DFT results

Formula  Symmetry  Functional  Lowest optical phonon at the zone centre (negative if imaginary) [cm⁻¹]
C1 Hf1 Nb1  Fmmm  HSE06  120.4
Mg1 Pb4 S5  R-3m  HSE06  31.79